First-principles data

- Mo₂Te₃Se (P3m1): r²SCAN and r²SCAN+rVV10 ε_inf 15.1, ionic permittivity 0.99, index of refraction 3.89, double refraction 1.418, reflectivity below the band gap 0.349, electronic polarizability 28.7 Å³ per formula unit